{"formula": "rhombohedral Rb2AuH", "sg": "R-3m, rhombohedral", "case": "lattice fixed to that of Cs2AuH", "xc": "HSE06", "calculated energy band gap [eV]": 3.05}
{"formula": "orthorhombic TiRuCN", "sg": "Pmm2, orthorhombic", "xc": "HSE06", "calculated energy band gap [eV]": 0.00}